formula, symmetry, case, theory, remark, result
L12 AuCu3, Pm-3m, "Mg substituting for Cu, 16.7% Mg", DFT (PBEsol), -, electronic density of states near the Fermi level (within about 0.4 eV) 0.302 states/eV per atom
Zr8In2C3N3, P-3m1, "Hf substituting for Zr (next to 6 C), 1 in 24", hybrid DFT (HSE06), doubtful, electronic density of states near the Fermi level (within about 0.4 eV) 0.207 states/eV per atom
V6Ge2P, P31m, "neutral V vacancy (14-fold site), 27-atom cell", DFT (PBEsol), -, electronic density of states near the Fermi level (within about 0.4 eV) 0.803 states/eV per atom
AlIn5N4As2, "P3m1, no. 156", "neutral V_N defect (site 1 of 4), 36 atoms per supercell", DFT (PBEsol), -, electronic density of states near the Fermi level (within about 0.4 eV) 0.251 states/eV per atom
ZrMn6GaSn5, P-6m2, -, r²SCAN+rVV10, -, electronic density of states near the Fermi level (within about 0.4 eV) 0.649 states/eV per atom; degree of spin polarisation around E_F -39.84 %; maximum spin magnetic moment on a single atom 3.705 Bohr magnetons
ZrSe3 (zirconium triselenide), "P21/m, no. 11", -, r²SCAN+D3(BJ), -, electronic density of states near the Fermi level (within about 0.4 eV) 0.059 states/eV per atom
PuTe2 (plutonium ditelluride), "P4/nmm, no. 129", -, rVV10, -, electronic density of states near the Fermi level (within about 0.4 eV) 1.690 states/eV per atom; degree of spin polarisation around E_F 90.58 %; maximum spin magnetic moment on a single atom 5.014 Bohr magnetons
TiLa3Sb5, "P63/mcm, no. 193", "Hf_Ti defect, on 1 of 4 sublattice sites", DFT (PBEsol), doubtful, electronic density of states near the Fermi level (within about 0.4 eV) 0.365 states/eV per atom